## (100)-oriented Ni17O4(AsO6)2(AsO4)4 surface (No. 10)
r²SCAN+U results
E_vac − EF: 6.12 eV

## Sc3SiSe2 (No. 71)
r²SCAN results
volumetric mass density: 4.33 g/cc
formation energy ΔEcp relative to the most competing phases: -1 meV per atom
atomisation energy per atom: 5.18 eV atom⁻¹
density of states at the Fermi level: 0.32 per eV per atom

## Ni3Sn-type LaAl3
r²SCAN results
γ (most stable face and termination): 1.02 J m⁻²
work function of the most stable termination of the lowest-energy surface: 2.78 eV

## UNbC2 (No. 166), neutral vacancy on the carbon sublattice
r²SCAN results
net moment change per monovacancy (ΔM_vac): 1.27 Bohr magnetons

## Cs3Ag2Hg7 (I4/mmm)
r²SCAN+rVV10 results
net spin moment: 0.00 μ_B/atom

## Bi8MoAs7S24 (No. 1)
r²SCAN+rVV10 results
maximum local magnetic moment: 1.78 Bohr magnetons
μ0M: 0.00 T
energy advantage of parallel spin alignment over the best alternative arrangement: -7 meV per magnetic atom

## AlAsSe3 (P21)
r²SCAN+rVV10 results
net spin moment: 0.00 μ_B/atom

## SnSbTe3 (No. 148)
r²SCAN+rVV10 results
enthalpy of formation: -0.13 eV atom⁻¹